crystal & case & functional & remark & vertical level above valence band of Si0.25Ge0.75 (charge 0 to -1) [eV] & relaxation energy after the vertical transition (charge 0 to -1) [eV] & vertical level above valence band of Si0.25Ge0.75 (charge -1 to 0) [eV] & relaxation energy after the vertical transition (charge -1 to 0) [eV] & mass-weighted displacement ΔQ between the charge states (0/-1) [amu^½ Å] \\
\hline
silicon vacancy near the interface of SiO$_2$ with the (001) surface of relaxed Si$_{0.25}$Ge$_{0.75}$ & 8.0 Å from interface 1 on the Si$_{0.25}$Ge$_{0.75}$ side, at a site with 3 Ge and 1 Si nearest neighbours & DFT-HSE06 & one site in one model; includes a wider rearrangement of the stack; not converged with the cell's size; this method missed its lab check & 0.31 & 0.13 & -0.03 & 0.21 & 7.6 \\